Calculated properties

DFT (r2SCAN) predicts that 2D SnSe (monolayer, SnS prototype) (ε_biaxial = +4%, homogeneous +P to −P switching, clamped cell) (remark: not checked against measurements) has a ferroelectric switching barrier of 179.17 meV per 4-atom cell.
r2SCAN+rVV10 predicts that 2D GeSe (monolayer, SnS prototype) (ε_biaxial = -2%, homogeneous +P to −P switching, clamped cell) (remark: not checked against measurements; the gap closes away from the polar form, so it's sensitive to the k-mesh) has a ferroelectric switching barrier of 341.16 meV per 4-atom cell.
r2SCAN+rVV10 gives 2D GeS (monolayer, SnS prototype) (ε_biaxial = +4%, homogeneous +P to −P switching, clamped cell) (remark: not checked against measurements) a ferroelectric switching barrier of 671.67 meV per 4-atom cell.
r2SCAN+rVV10 predicts that an SnS-type monolayer of SnS (at +4% strain along the zigzag axis with the other axis held, uniform polarization reversal at fixed lattice) (remark: not checked against measurements) has a ferroelectric switching barrier of 82.75 meV per 4-atom cell.
r2SCAN+rVV10 predicts that 2D SnTe (monolayer, SnS prototype) (ε_biaxial = +1%, homogeneous +P to −P switching, clamped cell) (remark: not checked against measurements) has a ferroelectric switching barrier of 16.50 meV per 4-atom cell.